Calculated properties

a-InGaZnO₄ at a low density of 4.75 g/cm³, O atom (bonded to 2 In and 1 Zn; 2.51 Å from the defect) at interstitial H (charge -1; as H on metal; nearest metals In at 1.9 Å, Zn at 1.9 Å, In at 2.3 Å, Ga at 3.1 Å and In at 3.3 Å) by r2SCAN (remark: such values missed their lab check; a learned potential made the glass; usually not the lowest form at this charge; includes a lasting rearrangement of the glass) -> nuclear quadrupole coupling constant C_Q of ¹⁷O 3.83 MHz, asymmetry parameter η of the electric field gradient tensor 0.45